[r²SCAN+rVV10] freestanding (011)-oriented HfO2 thin film 8 cation layers thick, cut from the ferroelectric orthorhombic Pca2_1 phase, polar axis c, with 4 H2O taken up on each face and 1 × (H⁺ taken off on the positive face and H⁺ added on the negative face) per 37 Å² cell (remark: not checked against measurements): surface stress σ_s perpendicular to the 5.22 Å cell vector (negative if compressive) = 0.91 N/m, magnitude of the surface stress f_xy (x along the 5.22 Å cell edge) = 0.14 N/m